Simulation summary

Formula & Space group & Functional & Resistivity at 300 K of a square wire 8 nm wide in r2SCAN [μΩ cm] \\
\hline
Zn$_{2}$Zr$_{5}$ & I4/mmm, No. 139 & r2SCAN meta-GGA & 60.4 \\
Zr5ReOs4 & R-3m & r2SCAN meta-GGA & 22.7 \\
6R-CaSi2 & R-3m & r2SCAN meta-GGA & 63.4 \\
TiHf$_{2}$C$_{3}$ & P-3m1, No. 164 & r2SCAN meta-GGA & 46.1 \\
Bi$_{2}$Ca & I4$_{1}$/amd, No. 141 & r2SCAN meta-GGA & 47.0 \\
Ni$_{2}$ErP$_{2}$ & I4/mmm, No. 139 & r2SCAN meta-GGA & 26.2 \\
Tb2MgNi6Al9 & P6/mmm & r2SCAN meta-GGA & 13.7 \\
FeRh3Be16Al4 & P-43m & r2SCAN meta-GGA & 58.5 \\
ZnBeNi$_{2}$ & P4/mmm, No. 123 & r2SCAN meta-GGA & 10.9 \\
TiBeSi & P-6m2 & r2SCAN meta-GGA & 31.5 \\
InLaTe & P4/nmm, No. 129 & r2SCAN meta-GGA & 73.3 \\
Ag$_{3}$Ti$_{3}$C$_{2}$ & R-3m, No. 166 & r2SCAN meta-GGA & 30.5 \\
CoTbGeH$_{2}$ & P6$_{3}$/mmc, No. 194 & r2SCAN meta-GGA & 45.6 \\
Ga$_{2}$PdLi & Fm-3m, No. 225 & r2SCAN meta-GGA & 21.3 \\
Be$_{5}$Ni$_{4}$Si$_{2}$ & P-3m1, No. 164 & r2SCAN meta-GGA & 18.8 \\
MoNb$_{2}$Se & P4/nmm, No. 129 & r2SCAN meta-GGA & 80.1 \\